Simulation summary

ScOsP (P-62m) was studied in r²SCAN, where its bulk modulus B equals 208 GPa.
Zr2O(PO4)2 (zirconium oxide phosphate) (Cmce) was studied in HSE, where its computed E_g^dir equals 6.16 eV.
Within r²SCAN, ZrTi2Ga5(1 1 2) surface (I4/mmm) is found to have a specific surface energy of 1.60 J/m².
LiUO2(BO3) (P2_1/c) was studied in r2SCAN+rVV10, where its modulus of rigidity equals 35 GPa and its Young's modulus equals 90 GPa.
GaMoN2 (P6_3mc) was studied in r²SCAN, where its V/N equals 10.8 Å³/atom.
Within r²SCAN, ecandrewsite (zinc metatitanate) is found to have an ion-clamped dielectric constant of 5.31, a lowest zone-centre optical mode frequency of 138 cm⁻¹ and a top of the phonon spectrum at Γ with the LO–TO correction applied of 767 cm⁻¹.
Within r²SCAN, LuTiSi (P4/nmm) is found to have a V/N of 19.5 Å³/atom.
Within r2SCAN+rVV10, a neutral Se-site vacancy (v_Se) in V4SiSe4S4 (I-4m2) (Se-rich conditions) is found to have a defect formation energy of 2.50 eV.